Computed values

Within a learned potential, on a structure that it relaxed and DFT didn't, LiMnNiGe (space group F$\bar{4}$3m, no. 216) (partner: GaAs(110), face: (1 1 0)) is found to have a work of adhesion to GaAs(110) by a learned potential, on a structure that it relaxed and DFT didn't of 1.57 J/m², a wetting ratio with GaAs(110) by a learned potential, on a structure that it relaxed and DFT didn't of 0.60 and an energy of the interface with GaAs(110) by a learned potential, on a structure that it relaxed and DFT didn't of 0.61 J/m².